First-principles data

Calculations on Cu3MnSe4 in P-43m with r2SCAN yield a first-neighbor distance r(Mn–Se) of 2.36 Å and a first-neighbor distance r(Cu–Se) of 2.40 Å.
Calculations on Ba$_2$CrSbO$_6$ in Fm$\bar{3}$m with r²SCAN+U yield a first-neighbor distance r(Sb–O) of 2.00 Å, a first-neighbor distance r(Cr–O) of 2.04 Å and a first-neighbor distance r(Ba–O) of 2.85 Å.
With r2SCAN, we obtain for Ba$_3$SrTa$_2$O$_9$ in P6$_3$/mmc a first-neighbor distance r(Ta–O) of 1.88 Å, a first-neighbor distance r(Sr–O) of 2.43 Å and a first-neighbor distance r(Ba–O) of 2.78 Å.
With r2SCAN, we obtain for spinel zinc indate a first-neighbor distance r(Zn–O) of 2.02 Å and a first-neighbor distance r(In–O) of 2.18 Å.
With r2SCAN, we obtain for CsCl-type ScPd a first-neighbor distance r(Sc–Pd) of 2.85 Å.
With r2SCAN, we obtain for Sr$_4$SnO$_6$ in R$\bar{3}$c a first-neighbor distance r(Sn–O) of 2.10 Å and a first-neighbor distance r(Sr–O) of 2.48 Å.
With r2SCAN, we obtain for Sr2(CN2)Cl2 in C2/m a first-neighbor distance r(C–N) of 1.23 Å, a first-neighbor distance r(Sr–N) of 2.61 Å and a first-neighbor distance r(Sr–Cl) of 3.02 Å.
Calculations on B2 IrAl with r2SCAN yield a first-neighbor distance r(Ir–Al) of 2.59 Å.